r²SCAN run on Mo2 Ni1 Pt1 (Pmm2, No. 25), fixed Mo2PtAg cell finished: ρ(300 K) = 32.8 μΩ·cm
GGA-PBEsol run on Ga1 Ir2 Mo1 (P4/mmm, No. 123) finished: ρ(300 K) = 11.3 μΩ·cm
r²SCAN run on CdCu6In (P-6m2) finished: ρ(300 K) = 5.6 μΩ·cm
r²SCAN run on LaRuIrB2 (I-4m2) finished: ρ(300 K) = 27.0 μΩ·cm
GGA-PBEsol run on ordered Ba0.5Sr0.5TaO3 (P4/mmm, No. 123), +2.4% shear deformation between [001] and [110] finished: ρ(300 K) = 9.5 μΩ·cm
r²SCAN run on V2 Zr1 (I4/mmm, No. 139) finished: ρ(300 K) = 64.2 μΩ·cm
GGA-PBEsol run on Al4 Pt1 Ru3 (Pmmm, No. 47), fixed Ru3NiAl4 cell finished: ρ(300 K) = 9.1 μΩ·cm
GGA-PBEsol run on C1 N1 Nb1 Ti1 (Pmm2, No. 25) (remark: doubtful) finished: ρ(300 K) = 75.5 μΩ·cm
r²SCAN run on Ru1 Ti2 W1 (Fm-3m, No. 225) finished: ρ(300 K) = 10.8 μΩ·cm
GGA-PBEsol run on Cu2 Hf1 Nb1 Si4 (P4mm, No. 99) finished: ρ(300 K) = 20.3 μΩ·cm
r²SCAN run on Sr2PtP (Amm2) finished: ρ(300 K) = 105.3 μΩ·cm
GGA-PBEsol run on Ag3PdCu2Sn2 (Amm2) finished: ρ(300 K) = 14.6 μΩ·cm